a regular C-C bond with added 2 F near the interface of SiO2 on the polar faces of 4H-SiC (model 4), 1.1 Å into the 4H-SiC from interface 1, the Si face, (0001), of 4H-SiC against SiO2 by r²SCAN (remark: one site in one model; the passivant doesn't stay bonded at the defect; not checked against measurements) → binding energy (positive if bound) relative to 2 separate atoms of interstitial F 7.2 Å into the 4H-SiC (Fermi level at the CBM of 4H-SiC) 5.10 eV